Computed values

Crystal & System & Functional & Remark & Si-O distance at the transition state (a bond that the reaction forms) [Å] & O-H distance at the transition state (a bond that the reaction forms) [Å] & N-H distance at the transition state (a bond that the reaction forms) [Å] & O-H bond length at the saddle point, shorter of two broken bonds [angstrom] & Transition-state O-H bond length, longer of the two bonds broken [angstrom] & Scissile Si–N bond length in the transition structure [angstrom] \\
\hline
β-Si3N4(0001) with 6.0 OH and 6.0 NH per nm² & etch step (*N)Si(OH)3 + H2O(g) + H2O(g) → *NH + H2O(g) + Si(OH)4(g) (H2O breaking the last Si-N back bond, with a second H2O as the proton's relay; once the site has reacted with 2 H2O), 1.50 nm² cell & r²SCAN+rVV10 & the reference surface relaxed to a lower form; the surface is metastable, as it has a lower form & 1.78 & 1.09 & 1.36 & 1.21 & 1.38 & 1.97 \\